Computed values

r²SCAN run on Al₂GaBN₄ (space group Pm, No. 6) finished: effective mass of electrons = 0.33 m₀
r²SCAN run on Mg2PCl (space group R3m) finished: effective mass of electrons = 0.26 m₀
GGA-PBEsol run on Ta2O5 (space group Pmm2) finished: effective mass of electrons = 0.56 m₀
GLLB-SC run on ordered Si₀.₇₅Ge₀.₂₅O₂ (space group Pmmm, No. 47), uniaxial [100] strain of +0.5% finished: effective mass of electrons = 0.48 m₀
GGA-PBEsol run on ordered AlTa₀.₅Nb₀.₅O₄ (space group Cm, No. 8) finished: effective mass of electrons = 1.44 m₀
DFT-LDA run on ScInN2 (space group P4/mmm) finished: effective mass of electrons = 0.09 m₀
r2SCAN+D3(BJ) run on SiBr₄ (space group P2₁/c, No. 14), uniaxial [001] strain of -0.75% finished: effective mass of electrons = 0.73 m₀
PBE+U run on Ag₂La₂Ge₃O₁₀ (space group I4/mmm, No. 139) finished: effective mass of electrons = 0.22 m₀
GGA-PBEsol run on Li₂BaSe₂ (space group I4/mmm, No. 139) (remark: doubtful) finished: effective mass of electrons = 0.44 m₀
DFT-LDA run on In2Al3N5 (space group R3m) finished: effective mass of electrons = 0.18 m₀
revPBE run on LiBiO3 (space group R-3) finished: effective mass of electrons = 0.35 m₀
GGA-PBE run on CaTi2O5 (space group Pmmn), at 15 GPa finished: effective mass of electrons = 0.81 m₀
GGA-PBEsol run on ordered AgTa₀.₅Nb₀.₅O₃ (space group R-3, No. 148) finished: effective mass of electrons = 0.45 m₀
GGA-PBEsol run on Al₂YN₃ (space group Cmc2₁, No. 36), uniaxial [010] strain of +2% finished: effective mass of electrons = 0.58 m₀
optB88-vdW run on Ge3Si3N8 (space group P-6) finished: effective mass of electrons = 0.36 m₀
r²SCAN run on AlLuO₃ (space group P6₃/mmc, No. 194) finished: effective mass of electrons = 0.38 m₀
GGA-PBE run on ordered Sn₀.₅Ge₀.₅Sb₂Te₄, 2D form finished: effective mass of electrons = 0.10 m₀
r²SCAN run on AlBP₂ (space group P3m1, No. 156), biaxially strained by +1% in the (0001) plane finished: effective mass of electrons = 0.40 m₀
PBE+D3 run on ordered Sn₀.₇₅Ge₀.₂₅S₂ (space group P2/m, No. 10) finished: effective mass of electrons = 0.54 m₀
GFN1-xTB (tight binding) run on ordered Sn₀.₂Si₀.₈C (space group P3m1, No. 156), uniaxial [1-100] strain of +1% (remark: doubtful) finished: effective mass of electrons = 0.75 m₀
r²SCAN run on NbSn₂InO₆ (space group P4/mmm, No. 123), constrained to the InPb₂NbO₆ lattice (remark: doubtful) finished: effective mass of electrons = 0.46 m₀
GGA-PBEsol run on Sc3InAl2N6 (space group C2), -2% uniaxial strain along [001] finished: effective mass of electrons = 0.45 m₀
DFT-LDA run on TiMg₂GeO₆ (space group R3, No. 146) (remark: doubtful: the differences between the cells may be largely numerical noise or rounding) finished: effective mass of electrons = 1.39 m₀
r²SCAN run on SnTiCa₂O₆ (space group P4/mmm, No. 123), P = 3 GPa (remark: doubtful) finished: effective mass of electrons = 0.68 m₀